DFT results

monoclinic hafnium oxide (space group P2_1/c), interstitial H complexed with the O self-interstitial (H_i–O_i), μ_tot(q = +2) = 1 μB, μ_tot(q = +1) = 0 μB, q = +1 in a metastable atomic configuration by DD-r²SCAN (remark: the pair isn't bound at some charges; one vibration describes it poorly; one charge is only metastable; from an extrapolated curve; such barriers missed their lab check, and real ones can be far lower) → Marcus-theory energy barrier to electron capture, initial charge +2 2.20 eV